Computed values

r²SCAN+rVV10 gives the Mo/o-ZrO2/Mo stack in short circuit ((001)-oriented Pca2_1 film, (110)-oriented metal) (8 cation planes thick, bcc Mo strained to fit the film, abrupt single-domain model, polarization counted from cubic fluorite, with 1 O added for each outermost cation at its top interface, polarized away from the top interface, at the interface that the polarization points away from) (remark: not checked against measurements) a number of contacts from film O to electrode Mo, normalized by interface area of 36.3 per nm², a d_min(O_film–Mo_electrode) of 1.97 angstrom, an average O(film)–Mo(electrode) bond length of 2.13 angstrom, a number of contacts from film Zr to electrode Mo, normalized by interface area of 18.8 per nm², a d_min(Zr_film–Mo_electrode) of 3.11 angstrom and an average Zr(film)–Mo(electrode) bond length of 3.54 angstrom.

r²SCAN on HSE06 geometries predicts that Si on Hf's site next to Zr on Hf's site in monoclinic HfO2 (P21/c) (charge +1, spin 1/2, about C1 symmetry, nucleus: Hf with 7 O at 2.02 to 2.27 Å, 2.15 Å from the atom with the most spin) (remark: the isotropic part lacks core polarization) has a ¹⁷⁷Hf isotropic hyperfine parameter a_iso of -8.59 MHz and a dipolar ¹⁷⁷Hf hyperfine coupling constant T (A∥ = a_iso + 2T) of 0.68 MHz.

r²SCAN predicts that B diffusion along the Cu(111)/β-Si3N4(0001) coincidence interface (matched at 9:1 surface cells, rotated by 0°, Si3N4 strained by -0.3% and -0.3%) (remark: this method missed its lab check; an idealized interface) has an energy penalty for substitutional occupancy by B relative to its most stable state there of 0.11 eV and an interstitial boron energy relative to the most stable boron state there of 0.00 eV.

GGA-PBEsol predicts that wurtzite Zn0.67Mg0.33O:In with 4.17% cation-site substitution and 2.08% of cation sites vacant for charge compensation (stress-free, one quasi-random Zn29Mg16In2O48 cell, single domain) (remark: not checked against measurements) has an elastic stiffness constant C11 of 186 GPa, an elastic stiffness constant C12 of 110 GPa, an elastic stiffness constant C13 of 94 GPa, an elastic stiffness constant C33 of 151 GPa and an elastic stiffness constant C44 of 40 GPa.

r²SCAN gives F migration by the interstitial mechanism in zinc-blende CdTe (F-43m) (path: the lowest for long-range travel, charge -1) (remark: not checked against measurements) an activation energy for migration under hydrostatic strain, volume change -1.5% of 0.956 eV, an activation energy for migration under hydrostatic strain, volume change +1.5% of 0.980 eV, an E_m at -2% biaxial (001) in-plane strain, most favourable orientation of 0.902 eV, an E_m at +2% biaxial (001) in-plane strain, most favourable orientation of 0.904 eV, an activation energy for migration in the most favorable orientation, uniaxially stressed along [110] to -1% strain of 0.953 eV and an activation energy for migration in the most favorable orientation, uniaxially stressed along [110] to +1% strain of 0.928 eV.

HSE06-D3(BJ)//r²SCAN+rVV10 with a ωB97M-V cluster correction predicts that the etch step (*O)3SiCl + HCl(g) + H2O(g) → (*O)2SiCl2 + *OH + H2O(g) (HCl breaking the Si-O back bond, with H2O as the proton's relay) on α-cristobalite SiO2(101) slab terminated by 4.9 single Si–OH groups per nm² of surface (1.63 nm² cell) (remark: r2SCAN+rVV10 missed its lab check on barriers; a higher saddle may lie on the way; a lower path may exist; a proton is already shared or passed in the adsorbed state) has an E_act (adsorbed reactants → TS) of 2.28 eV.

CCSD(T)//ωB97X-D3(BJ) gives the gas-phase dissociation TaCl4(SMe) → TaCl3(SMe) + Cl (remark: not checked against measurements) a bond strength (BDE, 0 K) of 3.63 eV.

LAK on r²SCAN geometries gives an H atom (of a hydroxyl; nearest O at 0.993 and 1.68 Å; its O has Zn at 1.96 Å (which has 4 O), In at 2.03 Å (4 O)) at interstitial H (charge +1; as a hydroxyl; nearest metals Zn at 2.5 Å, Ga at 2.7 Å, In at 2.8 Å, Zn at 3.0 Å and Zn at 3.1 Å) in amorphous indium gallium zinc oxide with an atomic ratio of In:Ga:Zn = 1:3:6 (remark: such values missed their lab check, which had only other elements; a learned potential made the glass) a ²H C_Q of 0.208 MHz and an asymmetry η_Q of the quadrupole coupling tensor of 0.12.